Computed values

formula	space group	case	method	theoretical smallest direct gap [eV]
Li4SrN2	I41/amd	-0.5% biaxial strain in the (001) plane	PBEsol+D3(BJ)	1.253